Computed values

PBEsol+D3(BJ) gives triclinic C$_{22}$H$_{24}$S$_2$ (P$\bar{1}$) (pressure: 2 GPa) an effective mass of electrons of 4.20 m_e.
DFT (PBEsol) gives monoclinic Ag$_2$CdSiS$_2$Se$_2$ (C2) (ε$_{biax}$ = +1.6% in the (001) plane, all other strains zero) an effective mass of electrons of 0.11 m_e.
r2SCAN+D3(BJ) predicts that rhombohedral GeBiSe$_3$ (R$\bar{3}$) has an effective mass of electrons of 0.14 m_e.
rVV10 gives C2H6N4Se2 (P21/c) an effective mass of electrons of 3.28 m_e.
DFT (PBEsol) predicts that orthorhombic Hf$_2$ZrSiO$_8$ (Cmm2) has an effective mass of electrons of 0.75 m_e.
r2SCAN-L gives CdI2-type SiS$_2$ (P$\bar{3}$m1) (pressure: 2 GPa) an effective mass of electrons of 0.39 m_e.
DFT (r2SCAN) gives orthorhombic InVO$_4$ (remark: doubtful) an effective mass of electrons of 2.22 m_e.
DFT (LDA) gives cubic KBaP (F$\bar{4}$3m) ((110)-plane biaxial strain: +2.4%) an effective mass of electrons of 0.24 m_e.
HSE06+D3 gives C7H5N (Pc) an effective mass of electrons of 2.12 m_e.
HISS gives monoclinic C$_6$H$_7$NS$_3$ (P2$_1$/m) an effective mass of electrons of 1.61 m_e.
SCAN+rVV10 gives monoclinic MgCu$_2$SiSSe$_3$ (Cm) ((001)-plane biaxial strain: +1.6%) an effective mass of electrons of 0.18 m_e.
DFT (r2SCAN) gives rhombohedral SrIn$_2$SnO$_6$ (R$\bar{3}$) ((0001)-plane biaxial strain: +1%) an effective mass of electrons of 0.33 m_e.
r2SCAN+rVV10 gives tetragonal HfZrSiO$_6$ (I4mm) an effective mass of electrons of 0.30 m_e.
TASK gives monoclinic C$_5$FeO$_5$ (C2/c) (pressure: 1 GPa) an effective mass of electrons of 4.22 m_e.
DFT (r2SCAN) gives orthorhombic CN (Pnnm) (remark: doubtful: the k-points may have missed a band edge, or a crossing of bands) an effective mass of electrons of 0.92 m_e.
r2SCAN+D3(BJ) predicts that SiHF3 (P63) (at 8 GPa) (remark: doubtful: two programs disagree under rVV10) has an effective mass of electrons of 2.62 m_e.
rev-vdW-DF2 predicts that HgB2C8N8 (P-3m1) has an effective mass of electrons of 1.43 m_e.
DFT (r2SCAN) gives GaAl3P3Sb (R3m) an effective mass of electrons of 0.24 m_e.
r2SCAN-L gives Mg3ZnCd2S4Se2 (P1) an effective mass of electrons of 0.22 m_e.
DFT (r2SCAN) gives monoclinic Cd$_2$Nb$_2$O$_7$ (C2/m) an effective mass of electrons of 1.44 m_e.
hybrid DFT (HSE06) predicts that trigonal InScN$_2$ (P$\bar{3}$m1) has an effective mass of electrons of 0.21 m_e.
rSCAN predicts that hexagonal RbPbBi (P6$_3$mc) (remark: doubtful) has an effective mass of electrons of 0.19 m_e.
WC predicts that rhombohedral NaLi$_2$CrF$_6$ (R$\bar{3}$) (remark: doubtful) has an effective mass of electrons of 7.47 m_e.
TASK gives SiH3F (P21/c) (+0.75% shear strain between [001] and [010]) an effective mass of electrons of 1.10 m_e.